{"formula": "bare Cu(100)", "case": "surface Cu atom (bonded to 8 Cu, and to 2 C and Co of the adsorbate; 0.1 Å above the adsorbate-free surface's top heavy atom) beside the adsorbed product of the step CoCp(CO)2 → Co(C5H5)(CO)* + CO*, coverage 0.99 per nm²", "xc": "r²SCAN on r²SCAN+rVV10 geometries", "remark": "the product may have lower forms", "atoms-in-molecules (AIM) charge on Cu in the ground state [e]": 0.14, "Cu Bader charge (core-hole state, incl. hole charge) [e]": 0.63}
{"formula": "Cu2O", "sg": "Pn-3m", "case": "Cl on O's site next to interstitial H, charge -2", "xc": "DFT (r2SCAN)", "q_Bader(Cu) for one atom 1.1 Å from the defect center [e]": 0.53, "q_Bader(Cu) for one atom 1.5 Å from the defect center [e]": 0.46, "q_Bader(O) for one atom 2.2 Å from the defect center [e]": -1.12, "q_Bader(Cu) for one atom 2.8 Å from the defect center (lower of 2 distinct values at this distance) [e]": 0.29, "partial charge q from Bader analysis of one Cu atom 2.8 Å away from the defect center, the higher in signed value of 2 types there [e]": 0.58, "q_Bader(Cu) for one atom 2.9 Å from the defect center (lower of 2 distinct values at this distance) [e]": 0.29}